r2SCAN+D3(BJ) run on HgI₂Cl [P1], Se_I (site 3 of 4), 1 of 16 replaced finished: lattice constant a = 6.734 Å, lattice constant b = 7.101 Å, lattice constant c = 7.516 Å, mean distance from the doped site to its nearest neighbour = 2.450 Å, change in volume per atom = -2.086 %
DFT-r2SCAN run on LaYRh4Si4 [Cmmm] finished: lattice constant a = 5.765 Å, lattice constant b = 5.767 Å, lattice constant c = 10.20 Å
DFT-r2SCAN run on Cd₂Zn₃S₅ [Cm], As_S (next to 4 Zn), 1 of 15 replaced finished: lattice constant a = 6.847 Å, lattice constant b = 19.98 Å, lattice constant c = 3.942 Å, mean distance from the doped site to its 4 nearest neighbours = 2.413 Å, change in volume per atom = 0.970 %
DFT-PBEsol run on ZrTaCoSi₂ [I-4m2], Zn_Co, 1 of 5 replaced finished: lattice constant a = 3.764 Å, lattice constant c = 11.06 Å, mean distance from the doped site to its 8 nearest neighbours = 2.601 Å, change in volume per atom = 0.908 %
DFT-r2SCAN run on La₂PdCuGe₂ [P-6m2], Si_Ge (next to 3 Pd), 25% Si-doped finished: lattice constant a = 4.285 Å, lattice constant c = 8.503 Å, mean distance from the doped site to its 3 nearest neighbours = 2.474 Å, change in volume per atom = -0.660 %
DFT-r2SCAN run on Ca2IrPt3Si4 [C222], Zr substituting for Ca, 1 in 6 finished: lattice constant a = 5.772 Å, lattice constant b = 5.771 Å, lattice constant c = 10.11 Å, mean distance from the doped site to its 16 nearest neighbours = 3.167 Å, change in volume per atom = -1.122 %
DFT-r2SCAN run on Ti₄InC₂P [P-6m2] finished: lattice constant a = 3.158 Å, lattice constant c = 12.81 Å
DFT-r2SCAN run on ScMn₂Al₅ [I4/mmm] finished: lattice constant a = 3.984 Å, lattice constant c = 15.61 Å, density = 3.884 g/cm³, mean distance to the nearest neighbour = 2.642 Å, shortest distance between two atoms = 2.583 Å